Calculated properties

crystal, space group, theory, result
PdInF₆, P1̄, r2SCAN, shear modulus 22.9 GPa; elastic modulus (E) 55.9 GPa; transverse contraction ratio 0.22; ρ_calc 5.13 g/cm3; bulk modulus B 30.1 GPa; universal elastic anisotropy index 4.1
TiNbO₄, C2/m, r2SCAN+U, Nb quadrupolar coupling constant CQ (absolute value) 21.2 MHz; highest pure quadrupole resonance frequency of niobium 3.29 MHz
LiTl2RhCl6, P-3m1, r2SCAN+rVV10, energy spacing of the two uppermost valence bands 0.00 eV
C₂₂H₁₄N₄O₄, P1̄, r2SCAN, electronic band gap at the r2SCAN level without SOC 1.42 eV
Rb2ScPaS4, P2/m, r2SCAN+rVV10, closest Sc–S contact distance 2.65 Å; closest Pa–S contact distance 2.75 Å; closest Rb–S contact distance 3.22 Å
CaAg₃In₂, Cmcm, r2SCAN, volume-normalized absorption cross section of a small nanosphere in water (400–700 nm) 19 μm²/μm³; volume-normalized absorption cross section of a small nanosphere in water (700–1350 nm) 3.8 μm²/μm³
Ir₂FeAl, Fm3̄m, r2SCAN, L* value 78; a* -2; b* -2; CIELAB chroma C* 3
NbSbO5, C2/c, r2SCAN, mean Bader charge on niobium atoms 2.92 e; mean Bader charge on antimony atoms 3.19 e; mean Bader charge on oxygen atoms -1.22 e